With r²SCAN, we obtain for orthorhombic B<sub>2</sub>O<sub>5</sub>Ti in Pbcn a shear modulus of 62 GPa and a Young's modulus of 161 GPa.
Calculations on hexagonal AlNiO<sub>7</sub>Y<sub>3</sub> in P6<sub>3</sub> with r²SCAN+U (remark: the magnetic order is undecided) yield a net moment of 0.17 μB per atom.
Calculations on rhombohedral C<sub>5</sub>Sn<sub>3</sub>Ta<sub>3</sub>V<sub>4</sub> in R3m with r²SCAN yield a shear modulus of 89 GPa and a Young's modulus of 225 GPa.
With r²SCAN, we obtain for Y2Mg3Pb3 in P63/mcm a density of 6.47 g/cm³, a cohesive energy of 3.13 eV/atom and a states at Fermi level of 0.15 per eV per atom.
Calculations on triclinic NdO<sub>6</sub>SbTi in P-1 (gap: HSE06, wavelength: 589, thickness: 500) with r²SCAN (remark: 4f levels left out) yield a calculated Kane energy of the transition across the least direct gap of 0.00 eV.
Calculations on YIn5(BO3)6 in P-3 with r²SCAN yield a shear modulus of 73 GPa and a Young's modulus of 192 GPa.
Calculations on cubic N<sub>3</sub>Ti<sub>4</sub> in I4<sub>1</sub>32 with r²SCAN yield a bulk modulus of 228 GPa.
Calculations on orthorhombic MnOs<sub>2</sub>(010) surface in Cmcm with r²SCAN yield a work function of 4.79 eV.
Calculations on orthorhombic ordered In<sub>3</sub>AsSe<sub>2.5</sub>S<sub>0.5</sub> in Pmm2 with r²SCAN+rVV10 yield a shear modulus of 16 GPa and a Young's modulus of 40 GPa.
Calculations on hexagonal Ge<sub>3</sub>Sc<sub>3</sub>Ti<sub>2</sub> in P6<sub>3</sub>/mcm with r²SCAN yield a shear modulus of 79 GPa and a Young's modulus of 188 GPa.
With HSE, we obtain for triclinic As<sub>16</sub>Ge<sub>7</sub>InTlZn<sub>7</sub> in P1 a volume of 23.5 Å³ per atom.
Calculations on GdCr7N16 in P-6m2 with r²SCANh yield a calculated band gap of 0.00 eV.
Calculations on the (010) surface of Sr23ZnZr4O32 in Cm with r²SCAN yield a surface energy of 1.34 J/m².
Calculations on the (10-14) surface of Sr2AuO2Cl in R-3m with r²SCAN yield a surface energy of 0.54 J/m².
With r²SCAN, we obtain for triclinic Co<sub>2</sub>Mn<sub>4</sub>O<sub>11</sub> in P-1 a density of 5.57 g/cm³, an energy above competing phases of 29 meV/atom and a cohesive energy of 4.93 eV/atom.
With r²SCAN+rVV10, we obtain for monoclinic CuRbS<sub>3</sub>Si in C2/c a density of 3.40 g/cm³, an energy above competing phases of 29 meV/atom and a cohesive energy of 4.09 eV/atom.
With HSE, we obtain for Al4SbSiTe3 in C2/m a calculated band gap of 1.30 eV.
With r²SCAN, we obtain for monoclinic CrCuS<sub>6</sub>Ti<sub>2</sub> in Cm a shear modulus of 31 GPa and a Young's modulus of 77 GPa.
With GGA-PBEsol, we obtain for monoclinic ordered PtSn<sub>0.5</sub>Si<sub>0.5</sub>(10-2) surface in P2<sub>1</sub>/m a surface energy of 1.01 J/m².
With r²SCAN, we obtain for rhombohedral Mg<sub>3</sub>Mo<sub>6</sub>O<sub>16</sub>Pb in R-3m a density of 5.66 g/cm³ and a cohesive energy of 5.60 eV/atom.
With r²SCAN+rVV10, we obtain for tetragonal InNaTe<sub>2</sub> in I-42d a density of 4.39 g/cm³, an energy above competing phases of 23 meV/atom and a cohesive energy of 2.90 eV/atom.
Calculations on tetragonal ordered In<sub>0.5</sub>Ga<sub>0.5</sub>N in I-42d with r²SCAN+rVV10 yield an energy of formation of -0.40 eV per atom.
With r²SCAN+rVV10, we obtain for cubic AsS<sub>3</sub> in I2<sub>1</sub>3 a volume of 25.1 Å³ per atom.
With r²SCAN, we obtain for La6Zn2O6Te2Se3 in Imm2 a bulk modulus of 70 GPa.